r2SCAN gives BaCaCr2O8(10-12) surface (P-3m1) (outermost layer O, subsurface CrO3) a surface energy of 0.4 J/m².
r2SCAN+rVV10 predicts that a (001) slab of ammonium tetrafluoroaluminate (NH4AlF4) (P42/mbc) (outermost layer a half-occupied layer of H, subsurface a half-occupied layer of N, a half-occupied layer of H and F) has a mean surface energy of 0.48 J/m², a cleavage energy of 59.5 meV/Å² and a mean tensile surface stress averaged over directions of -0.3 N/m.
HSE06 gives the (V_O + B_Mg) complex in periclase (magnesium monoxide) (remark: B_Mg–v_O can rearrange into a lower defect) a transition level above valence band (0/-1) of 5.76 eV and a transition level below conduction band (0/-1) of 0.78 eV.
r2SCAN gives silicon dissolved at low concentration in ε-AuSn2 (remark: it replaces Sn) a heat of solution at saturation of 0.61 eV and a change of volume of -10.2 Å³ per solute atom.